| compound | symmetry | functional | remark | enthalpy of formation [eV/atom] |
|---|---|---|---|---|
| Ba2 Br6 Cs1 Tl1 | R3 | LAK | doubtful: it includes the strain energy of another functional's geometry | -2.24 |
| Ti2ZrS5Se | P3m1 | r2SCAN+rVV10 | - | -1.62 |
| YHfPtPd | F-43m | HSE06 | - | -0.97 |
| ordered Al2CS0.5Se0.5 | I-4 | PBEsol | - | -0.49 |
| ordered Co2NiAl1.5In1.5 | I4/mmm | PET-OMat-S (machine-learned potential) | - | -0.19 |
| Ba2 La1 O6 Ta1 | Fm-3m | r2SCAN+rVV10 | - | -3.41 |
| HfNb2Mn3 | P4/mmm | PBEsol | - | -0.17 |
| ordered Hg0.4Zn0.6S0.2Te0.8 | R3m | LDA | - | -0.32 |
| Cu1 Te1 Y2 | R3m | rev-vdW-DF2 | - | -0.75 |
| Mo1 N4 Sc2 | Fddd | HSE06 | - | -1.14 |
| Mg1 N4 W1 Zn2 | I-42m | r2SCAN | - | -0.63 |
| BaCa3Sn8 | R32 | HSE06 | - | -0.33 |
| Cd1 Cu2 S2 Si1 Te2 | C2 | PET-OMat-S (machine-learned potential) | - | -0.32 |
| ordered CuGaSe1.5Te0.5 | C2 | HSE06 | - | -0.57 |
| Ge1 O1 Ru2 | R3m | WC | - | -0.16 |
| ordered Sc0.5Ga0.25Al0.25N | P4/mmm | PET-OMAD-S+D3(BJ) (machine-learned potential) | - | -1.43 |
| AlLa2Y | P4mm | r2SCAN | - | -0.20 |
| Cd2 In3 O8 Sc1 | R-3m | LDA | - | -2.11 |
| Ag1 S2 Sc1 | P-421m | r2SCAN | - | -1.39 |
| Al2 Mo1 Ti3 | P4/mmm | r2SCAN+rVV10 | doubtful: it includes the strain energy of another functional's geometry | -0.37 |
| stannite copper cadmium germanium sulfide | - | LDA | doubtful: it includes the strain energy of another functional's geometry | -0.51 |
| ZrIrAuZn | I-4m2 | LDA | - | -0.54 |
| Ga1 Se3 Y1 | R3m | LDA | doubtful: it includes the strain energy of another functional's geometry | -1.18 |
| As1 Bi1 P1 Sb1 Y4 | P2/m | PBEsol | - | -1.34 |